reaction Mo(PhEt)2* → Mo(cyclo[C(CHCH3)CHCHCHCHCH])(PhEt)* + H* on Mo(110) precovered with 1.1 PhEt per nm², 1.75 nm² cell, PhEt: ethylbenzene; harmonic transition-state theory on RPBE//rev-vdW-DF2 (remark: may be too fast, as any rise to the separated fragments isn't counted; the reactant is unbound in this method, so this means little); log₁₀ of the forward rate constant kf (s⁻¹) at 200 °C: 10.8; log₁₀ of the forward rate constant kf (s⁻¹) at 300 °C: 11.2; log₁₀ of the forward rate constant kf (s⁻¹) at 400 °C: 11.5
reaction Ru(tmm)(CO)* → Ru(tmm)* + CO* on Ru(10-15), tmm: trimethylenemethane; harmonic transition-state theory on r2SCAN+rVV10//rev-vdW-DF2 (remark: the same calculation in rev-vdW-DF2 missed its lab check on barriers); log₁₀ of the forward rate constant kf (s⁻¹) at 200 °C: 10.5; log₁₀ of the forward rate constant kf (s⁻¹) at 300 °C: 10.9; log₁₀ of the forward rate constant kf (s⁻¹) at 400 °C: 11.3; common logarithm of the rate constant of the back reaction in s⁻¹ per site, at 300 °C and unit coverages: 10.1